Calculated properties

Task: estimate the DFT-r2SCAN result for BeP<sub>2</sub>O<sub>4</sub>F<sub>4</sub> (C2/c, monoclinic).
Answer: magnetic moment per atom 0.00 Bohr magnetons per atom

Q: What does r²SCAN+rVV10 give for Tl<sub>3</sub>SbS<sub>3</sub> (R3m, rhombohedral)?
A: The volume per atom is 27.9 Å³ per atom.

Task: estimate the r²SCAN, with a core hole result for Pt<sub>5</sub>Bi<sub>8</sub>I<sub>3</sub> (C2/m, monoclinic).
Answer: site-averaged platinum 4f7/2 XPS binding energy calculated with a core hole 71.73 eV and maximum Pt 4f7/2 BE difference between sites 0.37 eV

Task: estimate the DFT-r2SCAN result for alpha-SnS.
Answer: maximum eigenvalue of the hole effective-mass tensor 5.71 m₀, vertical energy spacing from the valence band edge to the next band below 0.11 eV, smallest splitting between the lowest and next conduction bands near the conduction band minimum 0.65 eV, smallest energy separation to the next band among states near the valence band maximum 0.00 eV and highest conduction- or valence-band effective mass m* in any direction 5.71 m₀
Experimentally, SnS (Pnma) has a hole mass of 0.95 m_e (orthorhombic, density-of-states).

Task: estimate the DFT-r2SCAN result for ThNi<sub>2</sub>Si<sub>2</sub> (I4/mmm, tetragonal).
Answer: mass density 8.57 g/cc, energy relative to the most stable decomposition products 122 meV per atom, E<sub>coh</sub> 5.66 eV atom⁻¹ and DOS(E<sub>F</sub>) 0.45 per eV per atom
Experiment gives it a density of 8.49 g/cm³ (ThCr2Si2 type, X-ray density, X-ray diffraction).

Q: What does DFT-PBEsol give for K<sub>4</sub>SrHg<sub>4</sub>C<sub>24</sub> (P6/mmm, hexagonal)?
A: The volume per atom is 16.1 Å³ per atom.

Task: estimate the DFT-r2SCAN result for Tc<sub>3</sub>IrSi<sub>4</sub> (R3, rhombohedral).
Answer: magnetic moment per atom 0.00 Bohr magnetons per atom

Q: What does DFT-r2SCAN give for In<sub>2</sub>NbS<sub>2</sub> (R3m, rhombohedral)?
A: The ΔE<sub>f</sub> is -0.84 eV atom⁻¹.